Sn2SiGe3 (P3m1), (11-20) surface, 6.3 Å film, hydrogen-capped | LDA | theoretical smallest direct gap: 1.514 eV
R8 elemental silicon(11-20) surface (R-3), 11.7 Å film, hydrogen-capped | PBEsol | theoretical smallest direct gap: 0.476 eV; vs experiment: bulk Si (Fd-3m): smallest direct gap = 3.4 eV (298 K, at Γ)